We ran r2SCAN with HSE06 band edges + a polaron self-interaction correction on Ca on Al's site in YAG (Y3Al5O12) (Ia-3d) (on the 16a site with 6 O neighbours at a mean 1.92 Å) (remark: a charge may not be stable; the host's gap may be too narrow; the carriers probably lie mostly on the host's atoms; this method missed its lab check) and found that its E(0/1-) - E$_{VBM}$ is 1.21 eV and its E$_{CBM}$ - E(0/1-) is 5.04 eV.